Computed values

## ordered Ni₃Ge₀.₅Si₀.₅ (space group P4/mmm, tetragonal), -3.6% isotropic strain within the (001) plane
PBEsol results
unit cell dimension a: 3.368 angstrom
unit-cell edge length c: 7.246 angstrom
D_calc: 9.149 g/cm3
mean nearest-neighbor separation: 2.382 angstrom
shortest Ge–neighbor distance in the first coordination shell: 2.382 angstrom
longest Ge bond length in the first coordination shell: 2.506 angstrom

## CsCrTe2O6 (space group P63mc)
PBE+U results
unit cell dimension a: 5.769 angstrom
unit-cell edge length c: 13.23 angstrom

## BaSnO₂S (space group P4/mmm, tetragonal), at a pressure of 5 GPa
PBE results
unit cell dimension a: 4.221 angstrom
unit-cell edge length c: 4.944 angstrom
D_calc: 6.035 g/cm3
mean nearest-neighbor separation: 2.357 angstrom
shortest O–neighbor distance in the first coordination shell: 2.110 angstrom
longest O bond length in the first coordination shell: 2.110 angstrom

## NaNbV₂O₈ (space group Pmmn, orthorhombic)
PBE+U results
unit cell dimension a: 3.699 angstrom
b lattice parameter: 8.562 angstrom
unit-cell edge length c: 10.16 angstrom

## Cu₂CdSnO₄ (space group C2/m, monoclinic), +1% isotropic strain within the (001) plane
PBEsol results
unit cell dimension a: 11.88 angstrom
b lattice parameter: 3.291 angstrom
unit-cell edge length c: 5.869 angstrom
D_calc: 6.238 g/cm3
mean nearest-neighbor separation: 1.920 angstrom
shortest O–neighbor distance in the first coordination shell: 1.836 angstrom

## Ta₂O₅ (space group Cmmm, orthorhombic)
LDA results
unit cell dimension a: 3.822 angstrom
b lattice parameter: 12.95 angstrom
unit-cell edge length c: 3.848 angstrom
D_calc: 7.706 g/cm3
mean nearest-neighbor separation: 1.927 angstrom
shortest O–neighbor distance in the first coordination shell: 1.895 angstrom
lab value: Ta2O5 (phase not stated): density = 8.24 g/cm³

## ordered Fe₂As₀.₅P₀.₅ (space group P4mm, tetragonal)
PBE results
unit cell dimension a: 3.552 angstrom
unit-cell edge length c: 5.744 angstrom
D_calc: 7.543 g/cm3
mean nearest-neighbor separation: 2.280 angstrom

## AlMoGeN (space group P6̄m2, hexagonal), at a pressure of 1.5 GPa
rev-vdW-DF2 results
unit cell dimension a: 2.876 angstrom
unit-cell edge length c: 15.28 angstrom
D_calc: 6.359 g/cm3
mean nearest-neighbor separation: 2.364 angstrom

## PtS (space group P42/mmc), +2% biaxial strain in the (001) plane
PBEsol results
unit cell dimension a: 3.544 angstrom
unit-cell edge length c: 5.967 angstrom
D_calc: 10.07 g/cm3
mean nearest-neighbor separation: 2.316 angstrom
shortest Pt–neighbor distance in the first coordination shell: 2.316 angstrom
longest Pt bond length in the first coordination shell: 2.316 angstrom
lab value: unstrained PtS (P42/mmc): density = 10.04 g/cm³ (300 K); unstrained PtS (tetragonal, P42/mmc): a = 3.47, c = 6.109 Å

## Ni8In3Bi (space group P-6m2), at 3 GPa
PBE results
unit cell dimension a: 4.320 angstrom
unit-cell edge length c: 10.54 angstrom
D_calc: 9.973 g/cm3
mean nearest-neighbor separation: 2.525 angstrom
shortest In–neighbor distance in the first coordination shell: 2.494 angstrom
longest In bond length in the first coordination shell: 2.812 angstrom

## B₄P₂AsSb (space group Pmm2, orthorhombic), -1% [001] uniaxial strain
r2SCAN results
unit cell dimension a: 3.374 angstrom
b lattice parameter: 6.759 angstrom
unit-cell edge length c: 4.746 angstrom
D_calc: 4.631 g/cm3
mean nearest-neighbor separation: 2.027 angstrom
shortest P–neighbor distance in the first coordination shell: 1.990 angstrom

## LaBi₃Fe₄O₁₂ (space group Pm, monoclinic)
PBE+U results
unit cell dimension a: 5.504 angstrom
b lattice parameter: 7.884 angstrom
unit-cell edge length c: 5.701 angstrom
lattice parameter β (conventional cell): 90.40 degrees